DFT results

At the r²SCAN+rVV10 level, a neutral gallium vacancy defect in Cu2GaBSe4 (I-4, #82) shows a change in net magnetic moment per vacancy of 0.00 μ_B.

According to r²SCAN, a neutral nitrogen vacancy defect in Ti6CN2 (P42/mnm, #136) has a change in net magnetic moment per vacancy of 0.00 μ_B.

At the r²SCAN level, a neutral Sb vacancy in Mg3Pd4Sb (R-3m) shows a change in net magnetic moment per vacancy of 0.00 μ_B.

At the HSE06 level, a neutral selenium vacancy defect in ordered Cd0.75Zn0.25Se (P-43m, #215) shows a change in net magnetic moment per vacancy of 0.00 μ_B.

According to r²SCAN, a neutral N vacancy in Zr3CoN (Cmcm) has a change in net magnetic moment per vacancy of -0.12 μ_B.

According to r²SCAN+rVV10, a neutral iodine vacancy defect in Tl4GeI6 (P4/mnc, #128) has a change in net magnetic moment per vacancy of 1 μ_B.

At the r²SCAN+U level, a neutral V vacancy in SrV10O15 (Cmce) shows a change in net magnetic moment per vacancy of 1 μ_B.

At the r²SCAN+rVV10 level, a neutral tellurium vacancy defect in K3GeTe3 (C2/c, #15) shows a change in net magnetic moment per vacancy of 0.00 μ_B.

According to r²SCAN+rVV10, a neutral selenium vacancy defect in NaCl-type terbium monoselenide (remark: 4f moments left out) has a change in net magnetic moment per vacancy of 0.00 μ_B.

According to r²SCAN+rVV10, a neutral bismuth vacancy defect in BiGeTe3 (R-3, #148) has a change in net magnetic moment per vacancy of 0.00 μ_B.

According to r²SCAN, a neutral sulfur vacancy defect in Ni5SiS2 (I4/mmm, #139) has a change in net magnetic moment per vacancy of 1.07 μ_B.

At the r²SCAN+rVV10 level, a neutral silver vacancy defect in AgSbSe (Pnma, #62) shows a change in net magnetic moment per vacancy of 0.00 μ_B.

According to r²SCAN, a neutral Rh vacancy in HgRh2S4 (Fd-3m) has a change in net magnetic moment per vacancy of 0.00 μ_B.

According to r²SCAN, a neutral palladium vacancy defect in ScPd3Zn2 (Cmmm, #65) has a change in net magnetic moment per vacancy of 0.00 μ_B.

At the r²SCAN+rVV10 level, a neutral cadmium vacancy defect in Cd3BeTe4 (P-43m, #215) shows a change in net magnetic moment per vacancy of 1.27 μ_B.

At the r²SCAN level, a neutral nitrogen vacancy defect in TiV2N (I4/mmm, #139) shows a change in net magnetic moment per vacancy of 1.24 μ_B.

According to r²SCAN+U, a neutral iron vacancy defect in CaFeF5 (P21/c, #14) has a change in net magnetic moment per vacancy of 4 μ_B.

At the r²SCAN+rVV10 level, a neutral selenium vacancy defect in Cu2CdGeTe2Se2 (C2, #5) shows a change in net magnetic moment per vacancy of 0.00 μ_B.

At the r²SCAN level, a neutral iron vacancy defect in FeCoSi (P-3m1, #164) shows a change in net magnetic moment per vacancy of -1.99 μ_B.

At the r²SCAN level, a neutral nitrogen vacancy defect in Hf3IrN (Cmcm, #63) shows a change in net magnetic moment per vacancy of 0.00 μ_B.

According to r²SCAN, a neutral aluminum vacancy defect in Al2GeTe (I-42d, #122) has a change in net magnetic moment per vacancy of 1 μ_B.

At the r²SCAN level, a neutral copper vacancy defect in CuCd2GaSe4 (I-42m, #121) shows a change in net magnetic moment per vacancy of 0.00 μ_B.

According to r²SCAN, a neutral O vacancy in MgIrO4 (P21/c) has a change in net magnetic moment per vacancy of 0.93 μ_B.

At the r²SCAN+rVV10 level, a neutral mercury vacancy defect in CuHgTe2 (I-42d, #122) shows a change in net magnetic moment per vacancy of 0.00 μ_B.

At the r²SCAN+rVV10 level, a neutral I vacancy in Tl4CdI6 (P4/mnc) shows a change in net magnetic moment per vacancy of 1 μ_B.

At the r²SCAN level, a neutral zinc vacancy defect in K4ZnAs2 (R-3m, #166) shows a change in net magnetic moment per vacancy of 0.00 μ_B.

At the r²SCAN+rVV10 level, a neutral selenium vacancy defect in K2Ag2SnSe4 (P2/c, #13) shows a change in net magnetic moment per vacancy of 0.00 μ_B.

According to r²SCAN+rVV10, a neutral tellurium vacancy defect in ordered Mg0.75Zn0.25Te (P-43m, #215) has a change in net magnetic moment per vacancy of 0.00 μ_B.

At the r²SCAN level, a neutral copper vacancy defect in chalcopyrite copper aluminum ditelluride shows a change in net magnetic moment per vacancy of 0.00 μ_B.

According to r²SCAN, a neutral sulfur vacancy defect in Nd2GeS (C2/c, #15) (remark: 4f moments left out) has a change in net magnetic moment per vacancy of 0.00 μ_B.

According to r²SCAN+rVV10, a neutral silver vacancy defect in chalcopyrite silver aluminum selenide (I-42d, #122) has a change in net magnetic moment per vacancy of 0.00 μ_B.

At the r²SCAN level, a neutral gallium vacancy defect in Ti4GaC3 (P63/mmc, #194) shows a change in net magnetic moment per vacancy of 0.00 μ_B.